- Ti5Si2As (space group I4/mcm): r²SCAN arsenic 4p occupation number per atom 3.9, occupied As 4p band centre relative to EF -3.93 eV
- Mg5MnSb4 (space group P3m1): HSE06 computed bandgap 0.8 eV
- Sc2Rh (space group Fd-3m): r²SCAN formation energy per atom -0.7 eV per atom
- Rb3IrF6 (space group C2/m): r²SCAN shortest Ir–F bond length 2.02 Å, shortest Rb–F bond length 2.66 Å
- Na2ZnS2 (space group P21/c): r²SCAN hole eff. mass (13° from [101]) 1.0 m₀, hole eff. mass (b direction) 2.4 m₀, hole eff. mass (2° from [10−1]) 2.8 m₀
- MgPtAl3 (space group Pnma): r²SCAN CIELAB lightness 85, CIE a* -1, b* value 0.00, chroma C* 1
- SrPt3Ge (space group I4mm): r²SCAN EFG tensor eigenvalue Vzz for Sr 2.18 ×10²¹ V/m², EFG asymmetry (Sr) 0.00, Sr quadrupolar coupling constant CQ (absolute value) 16.1 MHz, position of the highest-frequency peak in the strontium NQR spectrum 2.68 MHz, EFG tensor eigenvalue Vzz for Ge -9.85 ×10²¹ V/m², EFG asymmetry (Ge) 0.00
- Zr3CoNiRhAl3 (space group P-6): r²SCAN product of resistivity and electron mean free path along the least favourable axis 47.5 ×10⁻¹⁶ Ω m², transport spin polarisation 4 %
- Li2VPN4 (space group I-4): HSE06 computed bandgap 2.9 eV
- Y2Pd4CuSb3 (space group P-4m2): r²SCAN ε′(633 nm) -0.29, imaginary relative permittivity (2nk) at 633 nm 10
- AgAl (space group R-3m): r²SCAN shortest Ag–Al bond length 2.74 Å
- Ti2CrIr2AuAl2 (space group P-4m2): r²SCAN (remark: metallic, and in good metals electrons carry most of the heat) bulk/shear modulus ratio 2.54, vl 5.09 km s⁻¹, transverse sound velocity 2.59 km s⁻¹, average sound velocity 2.90 km s⁻¹, Debye temperature 354 K, amorphous limit of the lattice thermal conductivity 0.96 W m-1 K-1